Computed values

According to PBEsol0, AlGa3P3As (space group Amm2) (remark: doubtful: it includes the strain energy of another functional's geometry) has an energy of mixing from Ga4P3As and Al4P3As in the Amm2 structure of -1.652 meV/atom.